Compound & Symmetry & System & Functional & Remark & Result \\
\hline
strontium hexaboride (SrB₆) & Pm3̄m, No. 221 & on the lattice of CaB6 & GGA-PBEsol & - & GH 119.2 GPa; Young's modulus E in the Hill approximation 290.5 GPa; elastic stiffness c11 466.6 GPa; elastic stiffness c12 24.64 GPa; elastic stiffness c44 76.81 GPa; isotropic Poisson ratio (VRH) 0.218 \\
Bi4SnSe4 & C2/m & - & LDA & doubtful: it includes the strain energy of another functional's geometry & E_f -0.2 eV/atom \\